When one Ne atom in amorphous hydrogenated silicon carbonitride (a-SiCN:H) containing 21 at.% hydrogen (Si₄₆N₃₂C₂₆H₂₈ model) (one cell's bottleneck, ring composition 6 Si, 3 C, 3 N, center 0.69 Å from the nearest unperturbed host atom, shortest guest–host distance 2.15 Å (Ne–H)) is calculated with r²SCAN on r²SCAN+rVV10 geometries (remark: not checked against measurements; the glass is a bond-switching model; bonds of the glass change; counted from a lower form of the glass), the barrier to diffusion (highest point of the easiest path through the glass, relative to the lowest site) is 1.85 eV.

We ran rev-vdW-DF2 on r²SCAN+rVV10 geometries on one NH3 molecule in a-BN with sp² hybridization (at one cell's limiting aperture, a ring window of 9 B and 9 N atoms, centered 2.48 Å from the closest atom of the undeformed glass, nearest contact H–N 1.96 Å) (remark: not checked against measurements; the glass is a bond-switching model; for the intact gas, which may also react with the glass; the barrier is only a lower bound for its path; one of the path's saddles is unconfirmed, so the barrier may be too low; a lower path may be missing; counted from a lower form of the glass) and found that its barrier to diffusion (highest point of the easiest path through the glass, relative to the lowest site) is 3.71 eV.

When one NH3 molecule in BPSG oxide with atomic ratios B/Si = 3/14 and P/Si = 2/14 (simulation cell Si₂₈B₆P₄O₇₅) (at the bottleneck in one glass model, encircled by 8 Si, 3 B, 1 P and 12 O atoms, centred 2.08 Å from the closest atom of the undistorted host, tightest contact 1.91 Å from guest H to host O) is calculated with rev-vdW-DF2 on r²SCAN+rVV10 geometries (remark: not checked against measurements; the glass is a bond-switching model; a lower path may be missing; a structure isn't fully relaxed), the barrier to diffusion (highest point of the easiest path through the glass, relative to the lowest site) is 1.59 eV.